First-principles data

CrNi5Ir6 (C2/m)
functional: r2SCAN
net spin moment: 0.05 μB per atom

copper gold fluoride (CuAuF<sub>6</sub>) (No. 14)
functional: r2SCAN+U
net spin moment: 0.00 μB per atom

strontium calcium tantalum oxide (Sr<sub>2</sub>CaTaO<sub>6</sub>) (No. 14)
functional: r2SCAN
net spin moment: 0.10 μB per atom

zirconium chromium phosphide (Zr<sub>2</sub>Cr<sub>30</sub>P<sub>19</sub>) (No. 174)
functional: r2SCAN
net spin moment: 0.00 μB per atom